First-principles data

A (0 0 1) slab of TiNiP in Pnma (3.4 Å thick film) was studied in r²SCAN, where its density of states within about 0.2 eV of the Fermi level equals 1.134 states/eV per atom.